{"compound": "polar orthorhombic (space group No. 29) HfO2 co-substituted with Al (12.5% of cation sites) and Ti (6.25% of cation sites) plus compensating O-site vacancies (3.12% of O sites)", "system": "zero stress, one Hf26Al4Ti2O62 SQS supercell, coherent switching, oxygen moving across the cation planes, Pbcm pathway", "method": "HSE06 on r2SCAN+rVV10 geometries", "remark": "not checked against measurements; the polar phase is strongly distorted", "energy barrier to polarisation reversal, ΔE_b [meV per formula unit]": 196.1}